perovskite BaTiO3 with 1 Ca for Ti and 1 O vacancy in 8 formula units, lowest arrangement found, stress-free, space group P1 by r2SCAN+rVV10 (remark: not checked against measurements; functionals give different space groups) -> share of O in the conduction band edge 0.09